First-principles data

Crystal  Space group  Functional  Colour CIELAB (L*)  Colour CIELAB (a*)  Colour CIELAB (b*)  Colour CIELAB (C*)
Al₂AgLa₂  C2/m, No. 12  r2SCAN  80  1  1  1
Zr₄Sc₅N₁₀  C2/m, No. 12  r2SCAN  61  -3  -4  5
In₃IrY₃Ge₂  P6̄2m, No. 189  r2SCAN  76  2  -1  3
C14 CaAl2  P63/mmc  r2SCAN  80  1  -3  3